DFT results

Calculations on cubic ZrAgZn2 (Fm-3m, cubic) with r2SCAN yield a volume of 17 Å³ per atom.
Calculations on tellurium incorporated on the iodine sublattice (Te(I)) (site 4 of 4) in monoclinic CsFeI4 (P2_1/c, monoclinic) (1 in 16) with PBEsol (remark: not the ground state) yield a calculated gap between filled and empty levels of 0.196 eV and a calculated widest gap near the Fermi level of 0.242 eV.